DFT results

bare Si(001) slab with the (2×1) reconstruction, band of the wag of SiH2 bonded to C and Si (mixed with the rock of CH3 bonded to Si; one mode per cell) at the reacting site after the step SiH3CH3(g) → SiH2CH3* + H* (at the two atoms of one dimer (bare Si and bare Si)), 2.4 nm² cell by DFT-PBEsol (remark: the product may have lower forms) → harmonic frequency 639 cm^-1